First-principles data

## AgCd2GaS4 (Pmn21), (110) surface, ending in Ag over S, from the bulk band edges
r2SCAN results
conduction band minimum below the vacuum level: 4.50 eV

## (100) InSb3S6 surface (P21/m), outermost layer Sb, subsurface S, from the bulk band edges
HSE06 results
conduction band minimum below the vacuum level: 3.61 eV

## (001) kotoite-type Cd3(BO3)2 surface, outermost layer Cd, subsurface 2 O, from the bulk band edges
HSE06 results
conduction band minimum below the vacuum level: 2.70 eV

## monticellite (CaMgSiO4), (110)-oriented surface, outermost layer SiO, subsurface 2 O and O, from the bulk band edges
r2SCAN results
conduction band minimum below the vacuum level: 1.48 eV

## BiScV2O8 (P-3m1), (11-20) surface, ending in 2 O over BiScV2O4, from the bulk band edges
HSE06 results
conduction band minimum below the vacuum level: 4.76 eV

## (112) AgCu2PS4 surface (I-42m), outermost layer S, subsurface AgCu2P, from the bulk band edges
r2SCAN results
conduction band minimum below the vacuum level: 4.20 eV

## (11-20) LaCoSeO6 surface (P312), outermost layer O, subsurface O and O, from the bulk band edges
HSE06 results
conduction band minimum below the vacuum level: 3.16 eV

## Ba2ZnO3 (C2/c), (10-1) surface, ending in BaZn over BaO2, from the bulk band edges
r2SCAN results
conduction band minimum below the vacuum level: 0.09 eV

## CdIn4As4Se (R3m), (01-120) surface, ending in CdIn4As4Se over CdIn4As4Se, from the bulk band edges
r2SCAN+rVV10 results
conduction band minimum below the vacuum level: 4.92 eV

## (010) Ba2SrAs4 surface (Fdd2), outermost layer BaAs, subsurface SrAs2, from the bulk band edges
HSE06 results
conduction band minimum below the vacuum level: 2.43 eV

## (01-120) ordered Hg0.2Cd0.8Se surface (R3m), outermost layer HgCd4Se5, subsurface HgCd4Se5, from the bulk band edges
r2SCAN+rVV10 results
conduction band minimum below the vacuum level: 5.30 eV

## (001) Sm2OS2 surface (P21/c), outermost layer S, subsurface S and O, from the bulk band edges
r2SCAN results
remark: 4f levels left out
conduction band minimum below the vacuum level: 3.50 eV

## (101) chalcopyrite ZnGeSb2 surface, outermost layer a half layer of Sb, subsurface Zn, Sb and Ge, from the bulk band edges
r2SCAN+rVV10 results
conduction band minimum below the vacuum level: 4.01 eV

## (131) Mg2TaN3 surface (C2/m), outermost layer Mg2TaN3, subsurface Mg2TaN3, from the bulk band edges
r2SCAN results
conduction band minimum below the vacuum level: 2.96 eV

## (110) Cd2OSe surface (I-42d), outermost layer Cd, subsurface OSe, from the bulk band edges
r2SCAN results
conduction band minimum below the vacuum level: 5.48 eV

## Ba2MoO5 (P1), (011) surface, ending in O (out of BaO) over O, MoO, Ba (out of BaO) and O, from the bulk band edges
r2SCAN results
conduction band minimum below the vacuum level: 2.62 eV

## (001) ordered Mg0.5Cd0.5Te surface (I-42d), outermost layer Mg (out of MgCd), subsurface 2 Te, from the bulk band edges
HSE06 results
conduction band minimum below the vacuum level: 4.57 eV

## (110) Cu2GaAlTe4 surface (I-4), outermost layer CuGaTe2, subsurface CuAlTe2, from the bulk band edges
HSE06 results
conduction band minimum below the vacuum level: 3.64 eV

## (001) Rb2Gd4Cu4S9 surface (C2/m), outermost layer S, subsurface Gd, from the bulk band edges
r2SCAN results
conduction band minimum below the vacuum level: 3.97 eV

## half-Heusler TaCoSn (F-43m), (100) surface, ending in half a plane of Co over TaSn, from the bulk band edges
r2SCAN results
conduction band minimum below the vacuum level: 3.23 eV

## (001) CaSiP2 surface (P41212), outermost layer 2 P, subsurface Ca, from the bulk band edges
r2SCAN results
conduction band minimum below the vacuum level: 4.02 eV

## (211) BaS surface (Pm-3m), outermost layer BaS, subsurface BaS, from the bulk band edges
HSE06 results
conduction band minimum below the vacuum level: 2.18 eV
experiment: BaS (cubic, Fm-3m): electron affinity 0.84 eV (800 K)

## (011) C12H12CdO6 surface (C2221), outermost layer H, subsurface HO, from the bulk band edges
HSE06 results
conduction band minimum below the vacuum level: 2.88 eV

## BiAsTe3 (P21/m), (100) surface, ending in Te over AsTe, from the bulk band edges
HSE06 results
conduction band minimum below the vacuum level: 4.44 eV

## (001) X1-Lu2SiO5 surface, outermost layer O, subsurface a half layer of Lu2Si2O2, O, O and O, from the bulk band edges
HSE06 results
conduction band minimum below the vacuum level: 2.55 eV

## Na(H3PO4)(H2PO4) (P21/c), (001)-oriented surface, outermost layer H (out of HO2), subsurface O (out of PO), H, O, P (out of PO), 2 O (out of HO2) and HO2, from the bulk band edges
HSE06 results
conduction band minimum below the vacuum level: 0.74 eV

## (100) Ca3Ga2Ge4O14 surface (C2), outermost layer O, subsurface Ca, from the bulk band edges
r2SCAN results
conduction band minimum below the vacuum level: 3.79 eV

## (100) PbCl2-type BaF2 surface, outermost layer F, subsurface F and 2 Ba, from the bulk band edges
HSE06 results
conduction band minimum below the vacuum level: -0.22 eV

## Al4Sb3As (P-43m), (100) surface, ending in half a plane of Sb over 2 Al, from the bulk band edges
HSE06 results
conduction band minimum below the vacuum level: 4.03 eV

## (010) wittichenite BiCu3S3 surface, outermost layer CuS, subsurface Cu, from the bulk band edges
HSE06 results
conduction band minimum below the vacuum level: 4.15 eV

## Tl5Te2Cl (I4/mcm), (101) surface, ending in half a plane of Tl over Te, Tl, Cl, Tl, Te and 3 Tl, from the bulk band edges
HSE06 results
conduction band minimum below the vacuum level: 3.57 eV

## (010) HgCd2Te3 surface (Cc), outermost layer HgCdTe2, subsurface Cd2Te2, from the bulk band edges
r2SCAN+rVV10 results
conduction band minimum below the vacuum level: 4.79 eV